Calculated properties

crystal, symmetry, system, theory, remark, result
MgO2, Pa-3, "Br substituting for Mg, 1 in 8", DD-RSH-CAM, -, calculated gap between filled and empty levels 3.382 eV; net spin moment of the cell 3 μB; largest spin moment on one atom 1.303 μB
ecandrewsite (zinc metatitanate), -, "germanium on the zinc site, 1 in 8", HSE06, -, calculated gap between filled and empty levels 2.690 eV
ordered In0.125Ga0.875P0.625As0.375, "Cm, #8", "germanium on the gallium site (site 6 of 7), 7.14% Ge", r2SCAN+rVV10, -, calculated gap between filled and empty levels 0.000 eV
GaAuS2, "R-3m, #166", "bromine on the sulfur site, 25% Br", vdW-DF3-opt2, -, calculated gap between filled and empty levels 0.000 eV
ordered In0.5Al0.5P0.375As0.625, "Cm, #8", "magnesium on the indium site (site 2 of 4), 1 in 8", HSE06, -, calculated gap between filled and empty levels 0.000 eV
Nb4AsP3, Pc, "neutral Nb vacancy (next to 2 As and 4 P), 32-atom cell", HSE06, doubtful, calculated gap between filled and empty levels 0.000 eV
Ta2ZrMgO8, "P2, #3", "neutral tantalum-site vacancy (site 1 of 2), 24-atom cell", DD-r2SCANH, -, calculated gap between filled and empty levels 1.070 eV; net spin moment of the cell 5 μB; largest spin moment on one atom 1.290 μB
alpha-Al2O3, R-3c, "Cu substituting for Al, 1 in 16", M05-2X, -, calculated gap between filled and empty levels 6.637 eV; net spin moment of the cell 2 μB; largest spin moment on one atom 1.182 μB
ordered In0.125Ga0.875Te0.25Se0.75, "P3m1, #156", "neutral hydrogen interstitial, 48-atom cell", rVV10, -, calculated gap between filled and empty levels 0.000 eV
SnCdCu2S3Se, "Cm, #8", -, HSE06, -, calculated gap between filled and empty levels 1.080 eV
Sn3Ge9Si2, "P1, #1", "neutral germanium-site vacancy (site 4 of 9), 28-atom cell", HSE06, -, calculated gap between filled and empty levels 0.000 eV
spinel nickel orthogermanate, -, "boron on the germanium site, 1 in 4", LDA, -, calculated gap between filled and empty levels 0.000 eV
tellurium (Te), "P3121, #152", "substitutional calcium, 3.7% Ca", HSE06, "doubtful: the k-mesh, or the interpolation on it, may be too coarse", calculated gap between filled and empty levels 0.000 eV
Cd2SnO4, Pbam, "V substituting for Sn, 1 in 4", PBEsol, -, calculated gap between filled and empty levels 0.000 eV
Al2SSe2, "I41md, #109", "antimony on the sulfur site, 1 in 6", HSE06, -, calculated gap between filled and empty levels 1.490 eV; net spin moment of the cell 1 μB; largest spin moment on one atom 0.523 μB
WMoS3Se, P-3m1, "As substituting for Se, 1 in 6", r2SCAN+D3(BJ)-ATM, -, calculated gap between filled and empty levels 0.000 eV